Computed values

Cs2LiScCl6 (space group Fm-3m, no. 225) / DFT (PBEsol) / formation energy -2.13 eV/atom
MgCr5Se8 (space group F-43m, no. 216) / r2SCAN meta-GGA / formation energy -0.90 eV/atom
Co2Au2GaSb (space group P-6m2, no. 187) / SevenNet-l3i5 (machine-learned potential) / formation energy 0.11 eV/atom
V5Pd (space group P4/mmm, no. 123) / revTPSS (remark: doubtful: it includes the strain energy of another functional's geometry) / formation energy -0.08 eV/atom
NaCu2InTiSe4 (space group P-42m) / r2SCAN meta-GGA / formation energy -0.76 eV/atom
MgCuAs (space group I4_1md, no. 109) / DFT (PBEsol) / formation energy -0.22 eV/atom
YTiCl6 (space group Fm-3m) / DFT (PBEsol) / formation energy -1.88 eV/atom
Cu3AgCd2Si2S8 (space group C2, no. 5) / DFT (PBEsol) / formation energy -0.52 eV/atom
Hf4InAl (space group Cmmm) / r2SCAN meta-GGA / formation energy -0.23 eV/atom
CoNiAs (space group P4/nmm) / TPSS (remark: doubtful: it includes the strain energy of another functional's geometry) / formation energy -0.22 eV/atom
Cr3Si (space group Fm-3m, no. 225) / optB86b-vdW / formation energy -0.15 eV/atom; vs measured: Cr3Si (Pm-3n): formation enthalpy -33.7 kcal/mol (298 K)
SrPtSn (space group P213) / HSE06 hybrid DFT (remark: doubtful: it includes the strain energy of another functional's geometry) / formation energy -0.90 eV/atom
rocksalt ZnS / PBEsol+D3(BJ) / formation energy -0.67 eV/atom; vs measured: ZnS (sphalerite, F-43m): formation enthalpy -205.98 kJ/mol (298.15 K)
Pb6S2SeTe3 (space group C2/m, no. 12) / TM (remark: doubtful: it includes the strain energy of another functional's geometry) / formation energy -0.47 eV/atom
ordered K1.5Na0.5AuSb (space group Pm, no. 6) / PBEsol+D3 (remark: doubtful: it includes the strain energy of another functional's geometry) / formation energy -0.39 eV/atom
C4Te6 (space group P21/c) / DFT-LDA (remark: doubtful: it includes the strain energy of another functional's geometry) / formation energy 1.00 eV/atom
Na2SiSe3 (space group P2_1/c, no. 14) / DFT (PBEsol) / formation energy -0.83 eV/atom
NaBaCdBi (space group F-43m, no. 216) / RPA@r²SCAN / formation energy -0.59 eV/atom
Ti6RuCu (space group I4/mmm) / DFT (PBEsol) / formation energy -0.21 eV/atom
Hf2MnPt9 (space group P4/mmm, no. 123) / DFT (PBEsol) / formation energy -0.84 eV/atom
Pt5NiSi6 (space group C2/m, no. 12) / BEEF-vdW (remark: doubtful: it includes the strain energy of another functional's geometry) / formation energy -0.39 eV/atom
pyrite-type SiO2 / r2SCAN meta-GGA / formation energy -2.52 eV/atom; vs measured: SiO2 (phase not stated): formation enthalpy -910.7 kJ/mol (298 K)
BaCa2Cu2Si2 (space group R-3m, no. 166) / MACE-MPA-0 (machine-learned potential) / formation energy -0.33 eV/atom
MgZrCoIn (space group P4222) / r2SCAN meta-GGA (remark: doubtful: it includes the strain energy of another functional's geometry) / formation energy 0.02 eV/atom
Hf2TaS5Te (space group P3m1) / HSE06+D3(BJ) (remark: doubtful: it includes the strain energy of another functional's geometry) / formation energy -1.45 eV/atom
Fe9Al2Ga (space group P-3m1) / MACE-MPA-0 (machine-learned potential) / formation energy -0.15 eV/atom
ordered Mg0.25Cd0.5Zn0.25Se (space group P-42m, no. 111) / DFT-LDA / formation energy -0.74 eV/atom
Zr2Ru3CoSi2Ge (space group Amm2, no. 38) / vdW-DF2 (remark: doubtful: it includes the strain energy of another functional's geometry) / formation energy -0.35 eV/atom
Ni2Ge (space group P-62m, no. 189) / WC (remark: doubtful: it includes the strain energy of another functional's geometry) / formation energy -0.33 eV/atom; vs measured: Ni2Ge (Pnma): formation enthalpy -110.1 kJ/mol
Al4N2AsSb (space group P3m1, no. 156) / MACE-MPA-0 (machine-learned potential) / formation energy -0.54 eV/atom
Mg4MnSe4Te (space group I-4, no. 82) / r2SCAN meta-GGA / formation energy -1.27 eV/atom
TiZrCN (space group R3m, no. 160) / r2SCAN meta-GGA / formation energy -1.51 eV/atom